First-principles data

Within harmonic transition-state theory on r²SCAN+rVV10//rev-vdW-DF2, the reaction cyclo[C(CH3)(SiH2)CHCHCHCH]* → cyclo[C(CH3)(SiH)CHCHCHCH]* + H* on Sc/Si-terminated ScSi(010) (axes c < a < b) (remark: the same calculation in rev-vdW-DF2 missed its lab check on barriers) is found to have a log10 of the forward rate coefficient in s⁻¹ at 200 °C of 8.0, a log10 of the forward rate coefficient in s⁻¹ at 300 °C of 8.9, a log10 of the forward rate coefficient in s⁻¹ at 400 °C of 9.6 and a common logarithm of the rate constant of the back reaction in s⁻¹ per site, at 300 °C and unit coverages of 7.5.
the reaction cyclo[CCCH2CH2CHCHCH2CH2]* → cyclo[CCCH2CH2CCHCH2CH2]* + H* on Ir(100) was studied in harmonic transition-state theory on r²SCAN+rVV10//rev-vdW-DF2 (remark: the same calculation in rev-vdW-DF2 missed its lab check on barriers), where its log10 of the forward rate coefficient in s⁻¹ at 200 °C equals 12.3, its log10 of the forward rate coefficient in s⁻¹ at 300 °C equals 12.4, its log10 of the forward rate coefficient in s⁻¹ at 400 °C equals 12.5 and its common logarithm of the rate constant of the back reaction in s⁻¹ per site, at 300 °C and unit coverages equals 6.0.
Within harmonic transition-state theory on r²SCAN+rVV10//rev-vdW-DF2, dissociation of adsorbed SiH$_3$N(CH$_3$)$_2$ into SiH$_2$N(CH$_3$)$_2$* and H* on the Ni/Si-terminated (111) surface of NiSi at a Cp precoverage of 1.9 nm⁻² (1.54 nm² cell) (remark: the same calculation in rev-vdW-DF2 missed its lab check on clean surfaces' barriers; an adsorbed state may be short-lived; the saddle has no imaginary mode on a rigid slab; the saddle is mainly another motion than the bond's breaking; may be too fast, as any rise to the separated fragments isn't counted) is found to have a log10 of the forward rate coefficient in s⁻¹ at 200 °C of 11.5, a log10 of the forward rate coefficient in s⁻¹ at 300 °C of 11.7 and a log10 of the forward rate coefficient in s⁻¹ at 400 °C of 11.8.
Within harmonic transition-state theory on optB88-vdW//rev-vdW-DF2, the reaction Ru(C6H6)(chd)* → Ru(cyclo[CH2CHCHCHCHCH])(C6H6)* + H* on Ru(10-15) (chd: 1,3-cyclohexadiene) (remark: the same calculation in rev-vdW-DF2 missed its lab check on barriers; an adsorbate's ring lies on the surface, and has nearly left its metal; DFT didn't follow the whole path) is found to have a log10 of the forward rate coefficient in s⁻¹ at 200 °C of 8.4, a log10 of the forward rate coefficient in s⁻¹ at 300 °C of 9.1, a log10 of the forward rate coefficient in s⁻¹ at 400 °C of 9.6 and a common logarithm of the rate constant of the back reaction in s⁻¹ per site, at 300 °C and unit coverages of -10.0.